DFT results

crystal	space group	system	functional	remark	electron effective mass [m₀]
AlGaWO6	P-31c	-	PBEsol	doubtful	1.73
BaHfSb$_2$O$_8$	C2/m, monoclinic	-	r²SCAN	-	0.48
Cu$_2$ZnGeSe$_4$	Pmn2$_1$, orthorhombic	-	rSCAN	doubtful: the gap is so narrow that the bands may be inverted	0.06
CO$_2$-III	-	-	r²SCAN	-	0.71
C$_5$H$_4$N$_2$O$_3$S$_2$	P$\bar{1}$, triclinic	-	HSE06+D3	-	2.49
C$_9$H$_5$N	P$\bar{1}$, triclinic	under an applied pressure of 4 GPa	r2SCAN+rVV10	doubtful	2.23
C$_2$H$_2$N$_4$O$_{12}$	P2$_1$/c, monoclinic	biaxial ε$_∥$ = +1.2%, (010) plane	r2SCAN+D3(BJ)	doubtful	8.71
triclinic CaGe$_2$O$_5$	-	-	PBEsol	-	0.34
V4Co5Sb5	I-4	+1% biaxial strain in the (100) plane	r²SCAN	doubtful	1.20
Bi2InS4I	C2/m	-3% biaxial strain in the (001) plane	PBEsol	-	0.37
Ca2Bi2O7	C2/m	-	WC	-	0.40
calcite-type FeBO$_3$	R$\bar{3}$c, rhombohedral	under uniaxial strain of +2% in the [0001] direction	r²SCAN	doubtful	3.66
InFeI$_3$	C2/m, monoclinic	-	r2SCAN+rVV10	doubtful	4.20
In2Ga2Al3Sb7	R3m	-	TASK	-	0.07
1T-HfSe2	P-3m1	-	MN12-SX	-	0.52
RTP (RbTiPO$_5$)	-	under an applied pressure of 5 GPa	HSE06	doubtful	1.97